r2SCAN meta-GGA run on Ac3Pa2N5S2 (space group I4/mmm) finished: E(VB) − E(VB−1) = 0.00 eV
r2SCAN meta-GGA run on SrTeO4 (strontium tellurate) (space group C2/c) finished: E(VB) − E(VB−1) = 0.00 eV
r2SCAN+rVV10 run on C12H24Br2N6S3Zn (space group R3) finished: E(VB) − E(VB−1) = 0.01 eV
r2SCAN+rVV10 run on CsNdSnS4 (space group P21/m) finished: E(VB) − E(VB−1) = 0.22 eV
r2SCAN+rVV10 run on Pb(SH)Br (space group C2/m) finished: E(VB) − E(VB−1) = 0.16 eV
r2SCAN meta-GGA run on Sr3Al2HfO8 (space group P-3m1) finished: E(VB) − E(VB−1) = 0.00 eV
r2SCAN+rVV10 run on TlTaBr6 (space group C2/c) finished: E(VB) − E(VB−1) = 0.10 eV
r2SCAN meta-GGA run on Ba3(CO3)Cl4 (space group Pnma) finished: E(VB) − E(VB−1) = 0.00 eV
r2SCAN+rVV10 run on Cs4PdAs2S8 (space group P-1) finished: E(VB) − E(VB−1) = 0.00 eV
r2SCAN meta-GGA run on Bi2O(SeO4)2 (space group P-1) finished: E(VB) − E(VB−1) = 0.01 eV
r2SCAN meta-GGA run on NaAsP2O8 (space group C2/m) finished: E(VB) − E(VB−1) = 0.49 eV
r2SCAN+rVV10 run on Ba3Te2S (space group P-3m1) finished: E(VB) − E(VB−1) = 0.00 eV
r2SCAN meta-GGA run on Ba2ThO4 (space group Pbam) finished: E(VB) − E(VB−1) = 0.00 eV
r2SCAN meta-GGA run on BiMgGaS4 (space group Imma) finished: E(VB) − E(VB−1) = 0.22 eV
r2SCAN+rVV10 run on TlYGeS4 (space group P21/m) finished: E(VB) − E(VB−1) = 0.02 eV
r2SCAN+rVV10 run on C12H10N2S2 (space group P21) finished: E(VB) − E(VB−1) = 0.08 eV
r2SCAN meta-GGA run on GaO (gallium(II) oxide) (space group P41212) finished: E(VB) − E(VB−1) = 0.00 eV
r2SCAN meta-GGA run on Ag2MgTiS4 (space group I-4) finished: E(VB) − E(VB−1) = 0.46 eV
r2SCAN+rVV10 run on RbAg2PSe2S2 (space group C2) finished: E(VB) − E(VB−1) = 0.90 eV
r2SCAN meta-GGA run on MgAlF5 (space group Immm) finished: E(VB) − E(VB−1) = 0.31 eV
r2SCAN+rVV10 run on Rb5InBr6 (space group C2/m) finished: E(VB) − E(VB−1) = 1.26 eV
r2SCAN+rVV10 run on Cu2WSe4 (copper tungsten selenide) (space group P-42m) finished: E(VB) − E(VB−1) = 0.00 eV
r2SCAN meta-GGA run on AgNb13O33 (space group C2) finished: E(VB) − E(VB−1) = 0.23 eV
r2SCAN meta-GGA run on Ag2PdF6 (space group P42/mnm) finished: E(VB) − E(VB−1) = 0.00 eV
r2SCAN+rVV10 run on RbY5Se8 (space group C2/m) finished: E(VB) − E(VB−1) = 0.00 eV
r2SCAN meta-GGA run on KAc(SO4)2 (space group P-1) finished: E(VB) − E(VB−1) = 0.03 eV
r2SCAN+rVV10 run on Cs2HfAt6 (space group Fm-3m) finished: E(VB) − E(VB−1) = 0.00 eV
r2SCAN meta-GGA run on NaMgGaF6 (space group P-31c) finished: E(VB) − E(VB−1) = 0.00 eV
r2SCAN+rVV10 run on CsKSnSeS2 (space group C2/m) finished: E(VB) − E(VB−1) = 0.05 eV
r2SCAN meta-GGA run on Tl2UTe2O8 (space group P-1) finished: E(VB) − E(VB−1) = 0.12 eV
r2SCAN meta-GGA run on SrPdO3 (space group C2221) finished: E(VB) − E(VB−1) = 0.00 eV
r2SCAN meta-GGA run on Na2IrCuH6 (space group P-3m1) finished: E(VB) − E(VB−1) = 0.00 eV